Calculated properties

r2SCAN+rVV10 gives an isolated slab with 8 metal-atom layers built from bulk ferroelectric Pca21 HfO2 in the (011) orientation (polar c axis, +3% in-plane biaxial strain, 1 OH⁻ on the P+ face and 1 H⁺ on the P− face per 39 Å²) (remark: not checked against measurements) a polar displacement at the film center normalized to the bulk value (along the bulk polar direction) of 112 %, an in-plane polar displacement of cations relative to anions at the film centre (magnitude) of 0.202 Å and a cation off-centering with respect to the anion sublattice in the middle of the film, toward the positive face of 0.203 Å.